Computed values

* MnCdTe$_2$ (100) surface in Pmn2$_1$, t$_{film}$ = 4.6 Å: PET-OMat-S (machine-learned potential) (remark: not the ground state) surface energy 0.21 J/m2
* wurtzite InSb in P63mc, (11-20) surface, 9.4 Å film: MS2 (remark: doubtful: it includes the strain energy of another functional's geometry) surface energy 0.40 J/m2
* Al$_2$Sc$_2$YN$_5$ (100) surface in C2/m, t$_{film}$ = 13.8 Å: DFT (PBE) surface energy 2.63 J/m2
* CsCl-type ruthenium monoaluminide (110) surface, t$_{film}$ = 6.3 Å: MACE-MPA-0 (machine-learned potential) surface energy 2.27 J/m2
* elemental sulfur (001) surface in Pm$\bar{3}$m, t$_{film}$ = 10.2 Å: DFT (PBEsol) (remark: doubtful: the cells may differ in a second way, such as a distortion that only some of them made, so their differences needn't come from the stated change) surface energy 0.11 J/m2
* rock salt europous oxide (110) surface, t$_{film}$ = 8.8 Å: DFT (r2SCAN) (remark: doubtful: it includes the strain energy of another functional's geometry) surface energy 1.17 J/m2
* L12 AuAg$_3$ (111) surface in Pm$\bar{3}$m, t$_{film}$ = 7.0 Å: SevenNet-l3i5 (machine-learned potential) surface energy 0.73 J/m2
* Rb$_2$ClI (110) surface in P4/mmm, t$_{film}$ = 11.7 Å: revPBE+D3(BJ) surface energy 0.32 J/m2
* MoAs2 in C2/m, (100) surface, 4.0 Å film: DFT (PBE) (remark: doubtful: it includes the strain energy of another functional's geometry) surface energy 1.13 J/m2
* FeB-type titanium monosilicide (100) surface in Pnma, t$_{film}$ = 9.8 Å: DFT (PBE) surface energy 2.31 J/m2
* NiAs-type chromium monoantimonide (11$\bar{2}$0) surface, t$_{film}$ = 8.0 Å: revPBE (remark: doubtful: it includes the strain energy of another functional's geometry) surface energy 0.91 J/m2
* GeSiO$_4$ (010) surface in P2$_1$/c, t$_{film}$ = 4.3 Å: DFT (LDA) (remark: doubtful: it includes the strain energy of another functional's geometry) surface energy 1.53 J/m2
* BaZn2P2 in I4/mmm, (101) surface, 11.4 Å film: PET-MAD-S 1.6 (machine-learned potential) surface energy 0.74 J/m2
* lithium metaniobate (001) surface in C2/c, t$_{film}$ = 9.8 Å: r²SCAN+D3(BJ)-ATM (remark: doubtful: it includes the strain energy of another functional's geometry) surface energy 2.46 J/m2
* ZnHgSe$_2$ (11$\bar{2}$0) surface in P3m1, t$_{film}$ = 6.3 Å: PBE+D3(BJ) (remark: doubtful: it includes the strain energy of another functional's geometry) surface energy 0.35 J/m2
* CuTa (11$\bar{2}$0) surface in R$\bar{3}$m, t$_{film}$ = 6.9 Å: PET-MAD-S 1.6 (machine-learned potential) surface energy 2.00 J/m2
* NiCoMn (11$\bar{2}$0) surface in P3m1, t$_{film}$ = 4.9 Å: MEAM (force field) surface energy 1.83 J/m2
* Ni3Sn in P63/mmc, (0001) surface, 8.4 Å film: PET-OMat-S (machine-learned potential) surface energy 1.40 J/m2
* Sb$_2$SeTe$_2$ (010) surface in C2/m, t$_{film}$ = 4.2 Å: DFT (PBE) (remark: doubtful: it includes the strain energy of another functional's geometry) surface energy 0.24 J/m2
* Nb$_3$CN$_2$ (100) surface in C2/m, t$_{film}$ = 14.1 Å: PET-OMat-S (machine-learned potential) surface energy 2.62 J/m2
* high-temperature clinoenstatite (MgSiO3) in C2/c, (001) surface, 9.9 Å film: PET-OMat-S (machine-learned potential) surface energy 1.07 J/m2
* calcium nitride chloride (11$\bar{2}$0) surface in R$\bar{3}$m, t$_{film}$ = 7.2 Å: DFT (PBEsol) surface energy 0.99 J/m2
* Zn$_3$S$_2$Se (100) surface in Imm2, t$_{film}$ = 9.6 Å: PBEsol+U (remark: doubtful: it includes the strain energy of another functional's geometry) surface energy 0.52 J/m2
* β-molybdenum digermanide (001) surface, t$_{film}$ = 4.1 Å: PET-OMAD-S (machine-learned potential) surface energy 1.63 J/m2